{"compound": "amorphous InGaZnO4 of low density (4.75 g/cm³)", "system": "Ga atom (neighbours O at 1.90, 1.91, 1.95, 2.06 and 2.15 Å; nearest metal In at 3.11 Å; 2.55 Å from the defect) at interstitial H (charge +1; as a hydroxyl; nearest metals Zn at 2.5 Å, Ga at 2.6 Å, Zn at 2.6 Å, In at 2.6 Å and In at 2.8 Å)", "method": "LAK ΔSCF on r2SCAN geometries", "remark": "not checked against measurements; a learned potential made the glass; without the cell's charged background, about 0.2 eV higher per unit of positive charge", "core-level Ga 2p binding-energy shift (relative to its element's mean in the defect-free film) [eV]": 0.82}